Computed values

formula, space group, system, functional, remark, result
β-Ga2O3, C2/m, "Cd on Ga's site, charge 0, spin 1/2, on the Ga site with 6 O at a mean 2.00 Å, about C1 symmetry, nucleus: Ga with 4 O at 1.82 to 1.88 Å, 1.88 Å from the atom with the most spin", DD-PBE0 on HSE06 geometries, -, ⁶⁹Ga quadrupolar coupling constant C_Q 17.8 MHz; ∫(ρ↑ − ρ↓) dV over the atom's Voronoi cell -0.004 electrons
a-InGaZnO (In:Ga:Zn = 2:1:1), -, "Ga atom (neighbours O at 1.91, 1.93, 1.95 and 2.05 Å; H at 1.59 Å; nearest metal Ga at 3.00 Å; 1.59 Å from the defect) at an O vacancy holding one H (charge -1; as H on metal; the missing O was bonded to 1 In, 1 Ga and 1 Zn; nearest metals Zn at 1.5 Å, Ga at 1.8 Å, In at 2.0 Å, Ga at 2.7 Å and Zn at 3.5 Å)", r2SCAN ΔSCF, "not checked against measurements; a learned potential made the glass; the structure isn't a minimum in HSE06; it may ionize in a larger cell; metals trap two of the electrons, and in HSE06 such forms are almost never as stable as charge +1; without the cell's charged background, about 0.2 eV higher per unit of positive charge", "Ga 2p chemical shift in binding energy, referenced to the average of all Ga sites in the defect-free film -0.65 eV"
m-HfO2, -, "Rh incorporated on the Hf sublattice (RhHf), charge +2, spin 3/2, about C1 symmetry, nucleus: Hf with 7 O at 2.02 to 2.27 Å, 3.88 Å from the atom with the most spin", HSE06, "a lower, rearranged state exists", ∫(ρ↑ − ρ↓) dV over the atom's Voronoi cell -0.010 electrons; net p-electron spin within the atom's projector augmented-wave sphere -0.001 electrons; N_d↑ − N_d↓ in the atom's PAW sphere -0.009 electrons
MoP, P-6m2, "unsupported (11-20) film with a thickness of 0.65 nm, made, 4 atomic planes, ordered array of 5.6 Cl adatoms per nm² on the upper surface, at 300 K, current flow in the [1-100] direction", r²SCAN, "not checked against measurements; magnetic here, unlike the bulk, perhaps spuriously; functionals differ widely on its moments; the adsorbed atoms are so close that they probably repel and overlap", ballistic conductance per unit width at E − E_F = -0.2 eV 2.56 G₀/nm; ballistic conductance per unit width at E − E_F = -0.1 eV 2.35 G₀/nm; ballistic conductance per unit width at E − E_F = +0.1 eV 1.84 G₀/nm; ballistic conductance per unit width at E − E_F = +0.2 eV 2.27 G₀/nm